Computed values

* H9Si3N in P-1, triclinic: r²SCAN+rVV10 EFG tensor eigenvalue Vzz for N -4.81 ×10²¹ V/m², electric field gradient asymmetry η at the nitrogen nucleus 0.01, modulus of the nitrogen nuclear quadrupole coupling e²Qq/h 2.38 MHz, highest pure quadrupole resonance frequency of nitrogen 1.79 MHz